* ordered Hg0.5Zn0.5Te [C222], neutral Te self-interstitial, 24-atom cell: r²SCAN (remark: doubtful: the cell may not be fully relaxed) largest atomic shift in the host crystal 1.940 angstrom
* BaIrNiZn [R3m], (11-20) face, 8.5 Å film: HSE E_vac − EF 3.14 eV
* Li6UO6 [R-3m]: r2SCAN+D4 theoretical largest energy gap near the Fermi level 2.394 eV, theoretical gap between the highest occupied and lowest unoccupied levels 2.394 eV
* TiNiAl2, thin film exposing the (001) face, about 12 Å thick (on the ordered crystal's own axes), with Ag for the outermost Al: rMS-RPBEl density of states within about 0.2 eV of the Fermi energy 0.536 states/eV per atom
* wurtz-stannite Ag2CdGeS4, Ga substituting for Ag, 1 in 8: HSE theoretical largest energy gap near the Fermi level 1.530 eV, theoretical gap between the highest occupied and lowest unoccupied levels 1.530 eV [experiment: undoped Ag2CdGeS4 (orthorhombic, Pna2_1, Pna21): band gap 2.32 eV]
* YPt3As [I4mm]: HSE (remark: doubtful: it includes the strain energy of another functional's geometry) E_f -1.02 eV atom⁻¹
* Sc3SiSe [P2_1/m], (100) face, 14.9 Å film: r²SCAN mean nearest-neighbour distance 2.668 angstrom, distance between the top and bottom atomic planes of the slab 13.28 angstrom, minimum interatomic distance 2.554 angstrom
* Nb6WPd [I4/mmm], (100) face, 9.2 Å film: HSE density of states within about 0.2 eV of the Fermi energy 0.853 states/eV per atom